Relaxed structures from a DFT study of ClF3 adsorbed on bare GaAs(110)

They can include metastable forms and reference structures, such as a clean host or a free molecule. Learned potentials proposed many of the starting structures, and made any amorphous part.

A slab (As30ClF3Ga30), relaxed in r2SCAN+rVV10 with the first 24 atoms held:
64
Lattice="11.9803 0 0 0 11.2952 0 0 0 29" pbc="T T F"
As 1.997 1.584 5
As 5.99 1.583 5.001
As 9.984 1.584 5
As 1.997 7.231 5
As 5.99 7.231 5
As 9.984 7.231 5
Ga 0 0.397 5.671
Ga 3.993 0.396 5.671
Ga 7.987 0.396 5.671
Ga 0 6.044 5.671
Ga 3.993 6.044 5.671
Ga 7.987 6.044 5.671
Ga 1.996 2.787 7.159
Ga 5.99 2.787 7.159
Ga 9.984 2.787 7.159
As 0 4.211 7.239
As 3.993 4.21 7.239
As 7.987 4.21 7.239
Ga 1.997 8.434 7.158
Ga 5.99 8.434 7.159
Ga 9.984 8.434 7.158
As 0 9.858 7.238
As 3.994 9.858 7.238
As 7.987 9.858 7.238
Ga 11.976 0.028 9.221
As 2.011 1.437 9.248
As 5.979 1.423 9.239
As 9.975 1.445 9.232
Ga 4.03 5.642 9.244
Ga 7.998 5.636 9.243
Ga 11.954 5.632 9.224
As 1.996 7.029 9.168
As 6.006 7.076 9.226
As 9.982 7.088 9.233
Ga 7.984 11.292 9.239
Ga 3.984 11.255 9.272
Ga 1.896 8.508 11.08
As 0.025 4.236 11.202
As 7.957 9.859 11.229
As 11.918 9.908 11.233
Ga 2.015 2.808 11.323
Ga 5.986 2.802 11.297
Ga 10.008 2.809 11.301
As 8.007 4.226 11.252
As 3.998 4.262 11.255
Ga 6.003 8.359 11.329
Ga 9.954 8.435 11.314
As 3.978 9.779 11.299
F 1.497 7.151 12.407
Ga 0.001 0.445 12.819
Ga 3.972 0.385 12.805
Ga 7.985 0.409 12.789
Ga 8.092 6.069 12.832
Ga 11.97 5.936 12.935
Ga 4.371 5.58 13.278
As 5.973 1.585 13.449
As 2.007 1.608 13.485
As 9.973 1.613 13.467
As 6.108 7.257 13.513
As 10.063 7.303 13.49
F 0.942 5.24 14.282
As 3.224 5.293 15.469
Cl 2.867 7.48 15.482
F 4.837 5.364 16.219

A slab (As30ClF3Ga30), relaxed in r2SCAN+rVV10 with the first 24 atoms held:
64
Lattice="11.9803 0 0 0 11.2952 0 0 0 29" pbc="T T F"
As 1.997 1.584 5
As 5.99 1.583 5.001
As 9.984 1.584 5
As 1.997 7.231 5
As 5.99 7.231 5
As 9.984 7.231 5
Ga 0 0.397 5.671
Ga 3.993 0.396 5.671
Ga 7.987 0.396 5.671
Ga 0 6.044 5.671
Ga 3.993 6.044 5.671
Ga 7.987 6.044 5.671
Ga 1.996 2.787 7.159
Ga 5.99 2.787 7.159
Ga 9.984 2.787 7.159
As 0 4.211 7.239
As 3.993 4.21 7.239
As 7.987 4.21 7.239
Ga 1.997 8.434 7.158
Ga 5.99 8.434 7.159
Ga 9.984 8.434 7.158
As 0 9.858 7.238
As 3.994 9.858 7.238
As 7.987 9.858 7.238
Ga 3.976 0.026 9.218
Ga 8.005 0.026 9.218
As 1.979 1.444 9.231
As 5.99 1.444 9.244
As 10.002 1.444 9.231
Ga 0 5.625 9.248
As 5.99 7.037 9.179
As 1.992 7.064 9.232
As 9.989 7.064 9.232
Ga 0 11.28 9.239
Ga 3.975 5.623 9.253
Ga 8.005 5.623 9.252
Ga 5.991 8.577 11.069
As 0 9.836 11.228
As 3.947 9.868 11.189
As 8.034 9.868 11.189
Ga 1.998 2.775 11.32
Ga 9.983 2.775 11.32
As 0 4.215 11.265
As 3.993 4.207 11.255
As 7.988 4.207 11.253
Ga 1.987 8.392 11.312
Ga 9.993 8.391 11.312
Ga 5.991 2.768 11.35
Ga 0 0.38 12.794
Ga 3.987 0.369 12.789
Ga 7.994 0.369 12.789
Ga 0 6.047 12.854
As 5.992 7.047 12.935
Ga 3.817 5.828 13.06
Ga 8.165 5.825 13.061
As 5.991 1.51 13.474
As 1.998 1.562 13.471
As 9.984 1.563 13.472
As 1.96 7.281 13.519
As 10.02 7.28 13.52
F 5.991 8.146 14.325
F 4.094 4.787 14.744
F 7.89 4.779 14.739
Cl 5.991 4.672 14.936

A slab (As30ClF3Ga30), relaxed in r2SCAN+rVV10 with the first 24 atoms held:
64
Lattice="11.9803 0 0 0 11.2952 0 0 0 29" pbc="T T F"
As 1.997 1.584 5
As 5.99 1.583 5.001
As 9.984 1.584 5
As 1.997 7.231 5
As 5.99 7.231 5
As 9.984 7.231 5
Ga 0 0.397 5.671
Ga 3.993 0.396 5.671
Ga 7.987 0.396 5.671
Ga 0 6.044 5.671
Ga 3.993 6.044 5.671
Ga 7.987 6.044 5.671
Ga 1.996 2.787 7.159
Ga 5.99 2.787 7.159
Ga 9.984 2.787 7.159
As 0 4.211 7.239
As 3.993 4.21 7.239
As 7.987 4.21 7.239
Ga 1.997 8.434 7.158
Ga 5.99 8.434 7.159
Ga 9.984 8.434 7.158
As 0 9.858 7.238
As 3.994 9.858 7.238
As 7.987 9.858 7.238
Ga 0.001 0 9.246
Ga 7.977 0.03 9.208
As 1.991 1.444 9.234
As 5.973 1.44 9.234
As 9.987 1.448 9.241
Ga 0.032 5.634 9.232
Ga 4.004 5.619 9.248
Ga 7.963 5.63 9.231
As 9.99 7.023 9.19
As 2.015 7.073 9.243
As 5.982 7.073 9.234
Ga 3.982 11.282 9.256
Ga 9.992 8.598 11.072
As 8.001 4.141 11.198
As 4.014 4.179 11.239
As 11.958 4.182 11.22
As 7.966 9.911 11.163
Ga 1.96 8.472 11.285
Ga 5.997 8.469 11.272
As 0.018 9.944 11.26
As 3.983 9.876 11.278
Ga 2.017 2.743 11.353
Ga 5.995 2.686 11.386
Ga 9.997 2.659 11.424
Ga 7.655 5.921 12.754
Ga 0.231 5.977 12.802
Ga 3.948 6.023 12.783
Ga 4.017 0.43 12.886
As 9.898 6.955 12.943
Ga 8.102 0.093 13.11
Ga 0.05 0.172 13.239
As 6.085 1.483 13.517
As 10.012 1.534 13.545
As 2.024 1.617 13.488
As 2.033 7.314 13.525
As 5.896 7.294 13.497
F 8.225 9.852 14.249
F 0.212 10.217 14.517
Cl 9.8 8.539 14.918
F 11.01 7.605 15.623

A slab (As30ClF3Ga30), relaxed in r2SCAN+rVV10 with the first 24 atoms held:
64
Lattice="11.9803 0 0 0 11.2952 0 0 0 29" pbc="T T F"
As 1.997 1.584 5
As 5.99 1.583 5.001
As 9.984 1.584 5
As 1.997 7.231 5
As 5.99 7.231 5
As 9.984 7.231 5
Ga 0 0.397 5.671
Ga 3.993 0.396 5.671
Ga 7.987 0.396 5.671
Ga 0 6.044 5.671
Ga 3.993 6.044 5.671
Ga 7.987 6.044 5.671
Ga 1.996 2.787 7.159
Ga 5.99 2.787 7.159
Ga 9.984 2.787 7.159
As 0 4.211 7.239
As 3.993 4.21 7.239
As 7.987 4.21 7.239
Ga 1.997 8.434 7.158
Ga 5.99 8.434 7.159
Ga 9.984 8.434 7.158
As 0 9.858 7.238
As 3.994 9.858 7.238
As 7.987 9.858 7.238
Ga 0.005 0.021 9.203
Ga 4.014 0.014 9.22
As 2.007 1.437 9.24
As 9.974 1.418 9.198
As 5.996 1.456 9.248
As 2.003 7.059 9.198
As 5.979 7.061 9.232
As 9.983 7.072 9.244
Ga 7.968 11.285 9.235
Ga 0.003 5.633 9.257
Ga 3.991 5.614 9.259
Ga 7.982 5.638 9.25
Ga 10.017 2.898 11.149
As 11.96 9.82 11.137
Ga 2.012 8.444 11.22
As 7.989 9.786 11.198
As 4.012 9.862 11.182
Ga 1.973 2.796 11.314
Ga 5.969 2.814 11.329
As 3.966 4.241 11.301
As 7.977 4.231 11.28
As 0.032 4.279 11.287
Ga 5.967 8.372 11.329
Ga 10.002 8.335 11.385
Ga 0.246 0.227 12.776
Ga 7.724 0.255 12.785
Ga 3.977 0.353 12.79
Ga 8.018 6.058 12.894
As 9.979 1.255 13.033
Ga 3.907 6.064 12.95
Ga 0.148 5.896 13.168
As 2.003 7.457 13.387
As 2.027 1.581 13.519
As 5.925 1.604 13.526
As 5.985 7.223 13.507
As 10.042 7.191 13.545
F 9.956 2.361 14.403
F 0.72 4.739 14.514
Cl 2.893 4.542 15.113
F 4.491 4.287 15.585

A slab (As30ClF3Ga30), relaxed in r2SCAN+rVV10 with the first 24 atoms held:
64
Lattice="11.9803 0 0 0 11.2952 0 0 0 29" pbc="T T F"
As 1.997 1.584 5
As 5.99 1.583 5.001
As 9.984 1.584 5
As 1.997 7.231 5
As 5.99 7.231 5
As 9.984 7.231 5
Ga 0 0.397 5.671
Ga 3.993 0.396 5.671
Ga 7.987 0.396 5.671
Ga 0 6.044 5.671
Ga 3.993 6.044 5.671
Ga 7.987 6.044 5.671
Ga 1.996 2.787 7.159
Ga 5.99 2.787 7.159
Ga 9.984 2.787 7.159
As 0 4.211 7.239
As 3.993 4.21 7.239
As 7.987 4.21 7.239
Ga 1.997 8.434 7.158
Ga 5.99 8.434 7.159
Ga 9.984 8.434 7.158
As 0 9.858 7.238
As 3.994 9.858 7.238
As 7.987 9.858 7.238
As 5.961 7.031 9.135
Ga 0.007 0.042 9.229
Ga 8.038 0.003 9.24
As 2.023 1.418 9.233
As 6.014 1.389 9.2
Ga 3.946 5.621 9.221
Ga 7.967 5.655 9.199
As 1.982 7.069 9.236
As 9.972 7.072 9.24
As 9.969 1.542 9.325
Ga 11.961 5.633 9.255
Ga 4.03 11.232 9.278
As 3.916 4.088 11.138
Ga 5.94 2.733 11.239
Ga 6.207 8.279 11.196
As 0.12 9.844 11.163
As 8.078 9.834 11.231
Ga 1.875 2.745 11.319
As 11.943 4.311 11.314
As 7.729 4.42 11.281
Ga 2.119 8.379 11.333
Ga 10.096 8.444 11.295
As 4.153 9.735 11.282
Ga 9.892 2.962 11.51
As 6.69 6.232 12.742
Ga 11.973 0.35 12.756
Ga 4.018 0.35 12.773
Ga 7.976 0.389 12.784
Ga 4.196 5.803 12.772
Ga 0.221 6.048 13.039
As 5.984 1.59 13.43
As 1.998 1.516 13.451
As 9.975 1.524 13.504
As 2.349 7.194 13.516
As 10.537 7.747 13.562
F 9.502 4.639 14.302
Ga 8.744 6.336 14.261
Cl 11.612 4.507 15.046
F 1.209 4.381 15.6
F 8.024 6.556 15.848

A slab (As30ClF3Ga30), relaxed in r2SCAN+rVV10 with the first 24 atoms held:
64
Lattice="11.9803 0 0 0 11.2952 0 0 0 29" pbc="T T F"
As 1.997 1.584 5
As 5.99 1.583 5.001
As 9.984 1.584 5
As 1.997 7.231 5
As 5.99 7.231 5
As 9.984 7.231 5
Ga 0 0.397 5.671
Ga 3.993 0.396 5.671
Ga 7.987 0.396 5.671
Ga 0 6.044 5.671
Ga 3.993 6.044 5.671
Ga 7.987 6.044 5.671
Ga 1.996 2.787 7.159
Ga 5.99 2.787 7.159
Ga 9.984 2.787 7.159
As 0 4.211 7.239
As 3.993 4.21 7.239
As 7.987 4.21 7.239
Ga 1.997 8.434 7.158
Ga 5.99 8.434 7.159
Ga 9.984 8.434 7.158
As 0 9.858 7.238
As 3.994 9.858 7.238
As 7.987 9.858 7.238
As 2.003 1.424 9.225
As 5.978 1.415 9.225
As 9.988 1.432 9.231
Ga 3.994 5.642 9.238
Ga 0.024 5.652 9.22
Ga 7.964 5.655 9.216
As 2.006 7.09 9.242
As 5.982 7.093 9.241
As 9.984 7.053 9.197
Ga 0.006 11.286 9.249
Ga 3.986 11.27 9.248
Ga 7.987 11.292 9.249
Ga 10.015 8.539 11.143
As 0.015 4.174 11.182
As 3.983 4.203 11.223
As 7.979 4.16 11.16
Ga 2.01 2.724 11.327
Ga 9.995 2.732 11.343
Ga 5.966 2.75 11.302
Ga 1.962 8.46 11.308
Ga 5.991 8.453 11.312
As 0.013 9.932 11.27
As 3.983 9.867 11.277
As 7.985 9.887 11.279
Ga 0.252 5.909 12.807
Ga 7.728 5.893 12.772
Ga 3.978 6.023 12.802
Ga 3.969 0.431 12.853
Ga 8.025 0.439 12.877
As 9.971 6.897 13.03
Ga 11.968 0.205 13.188
As 1.985 1.612 13.487
As 5.99 1.602 13.478
As 9.998 1.643 13.499
As 2.039 7.282 13.529
As 5.942 7.257 13.515
F 9.899 7.954 14.424
F 11.972 10.288 14.553
Cl 10.262 10.543 16.081
F 9.001 10.765 17.155
